Computed values

Within r2SCAN+U, Mg2FeNbO6 (#146) is found to have a distance to the next valence band of its spin of 0.00 eV. Within r2SCAN+rVV10, C5H3NO5 (#15) is found to have a hole mass (along b) of 1.1 m_e and a hole mass (at 7° from the normal to the bc plane) of 3.9 m_e. Within r2SCAN, Lu6WO12 (R-3) is found to have a shear modulus of 75.4 GPa, a Young's modulus of 196 GPa, a Poisson ratio of 0.30, a density of 9.76 g/cm³, a hydrostatic bulk modulus of 165 GPa and a universal anisotropy index of 0.37. Ho3Ga5O12 (Ia-3d) was studied in r2SCAN shifted to the HSE06 gap, where its onset of direct absorption at 10 per μm equals 6.07 eV, its direct absorption at 589 nm equals 0.00 per μm and its efficiency of an ideal solar cell 0.5 μm thick by direct absorption equals 0.0 %. Within r2SCAN, LiY2IrO6 (P21/c) is found to have a calculated least direct gap of 0.33 eV. C6H20Cl2N4O4S (#15) was studied in r2SCAN+rVV10, where its quadrupole coupling size (Cl) equals 70.2 MHz and its highest NQR line (Cl) equals 35.2 MHz. Within r2SCAN+U shifted to the HSE06 gap, MgTi2O4 (#74) is found to have a calculated onset above band gap of 0.11 eV, an onset of direct absorption at 10 per μm of 2.70 eV, a direct absorption at 589 nm of 0.00 per μm and an efficiency of an ideal solar cell 0.5 μm thick by direct absorption of 14.6 %. Within r2SCAN, CaIn (#221) is found to have a states at the Fermi level of 0.43 per eV per atom.